DFT results

Sn4SSe2Te (space group Pm, monoclinic) by rev-vdW-DF2 => formation energy from the elements -0.44 eV atom⁻¹
InSc5N6 (space group C2/m, monoclinic) by PBE => formation energy from the elements -1.52 eV atom⁻¹
Ni3Sb (space group Pm-3m, cubic) by r2SCAN => formation energy from the elements -0.11 eV atom⁻¹ [expt.: Ni3Sb (δ, Pmmn): formation enthalpy = -75.3 kJ/mol, or -0.195 eV/atom]
TaBiPb2O6 (space group I4/m, tetragonal) by LAK (remark: doubtful: it includes the strain energy of another functional's geometry) => formation energy from the elements -1.99 eV atom⁻¹
PbMg2P2 (space group P-4m2, tetragonal) by vdW-DF-cx => formation energy from the elements -0.28 eV atom⁻¹
WS3 (space group P4/ncc) by PBEsol => formation energy from the elements -0.35 eV atom⁻¹
Al2AsSb (space group P-4m2, tetragonal) by PET-OMat-S (machine-learned potential) => formation energy from the elements -0.28 eV atom⁻¹
MnLu2BaF10 (space group I4/mmm, tetragonal) by PBE+U => formation energy from the elements -4.12 eV atom⁻¹
IrSi (iridium monosilicide) (space group P2_13, cubic) by LDA (remark: doubtful: it includes the strain energy of another functional's geometry) => formation energy from the elements -0.61 eV atom⁻¹ [expt.: IrSi (Pnma): formation enthalpy = -128 kJ/mol, or -0.661 eV/atom (298 K)]
MoZrHf2N4 (space group Pmm2, orthorhombic) by PBE => formation energy from the elements -1.37 eV atom⁻¹
Zn4S3Te (space group Cm, monoclinic) by PBEsol => formation energy from the elements -0.66 eV atom⁻¹
ScNbC2 (space group P4/mmm) by r2SCAN => formation energy from the elements -0.76 eV atom⁻¹
WMoO6 (space group P4/mmm) by r2SCAN+rVV10 (remark: doubtful: it includes the strain energy of another functional's geometry) => formation energy from the elements -2.16 eV atom⁻¹
Zn4TeSe3 (space group R3m, rhombohedral) by LAK (remark: doubtful: it includes the strain energy of another functional's geometry) => formation energy from the elements -0.79 eV atom⁻¹
AlGaCu2O4 (space group P-3m1, trigonal) by revPBE => formation energy from the elements -1.52 eV atom⁻¹
BiScO3 (space group R3c) by LAK (remark: doubtful: it includes the strain energy of another functional's geometry) => formation energy from the elements -2.62 eV atom⁻¹
SiO2 (silicon dioxide) (space group P6_222, hexagonal) by PBEsol => formation energy from the elements -2.88 eV atom⁻¹ [expt.: SiO2 (phase not stated): formation enthalpy = -910.9 kJ/mol (298.15 K, solid)]
NaCl-type niobium monocarbide by PBE => formation energy from the elements -0.61 eV atom⁻¹ [expt.: formation enthalpy = -140.6 kJ/mol, or -0.7286 eV/atom (face-centred cubic)]
Ti2TaNbO8 (space group Pnc2) by MACE-MPA-0 (machine-learned potential) => formation energy from the elements -2.96 eV atom⁻¹
CuSn3 (space group P63/mmc) by PBEsol => formation energy from the elements 0.15 eV atom⁻¹
V6FeNi (space group Pm-3) by PBE => formation energy from the elements -0.17 eV atom⁻¹
InBN2 (space group P-6m2, hexagonal) by rev-vdW-DF2 => formation energy from the elements 1.10 eV atom⁻¹
Al3Y2Sc2N7 (space group Cm, monoclinic) by PW91 (remark: doubtful: it includes the strain energy of another functional's geometry) => formation energy from the elements -1.62 eV atom⁻¹
Sn3Ge3Si2 (space group P3m1) by r2SCAN+rVV10+SOC => formation energy from the elements 0.09 eV atom⁻¹